Hf₃Co₄Ge₂Si₂ in Immm; PBEsol; density of states within about 0.4 eV of the Fermi level 0.644 states/eV per atom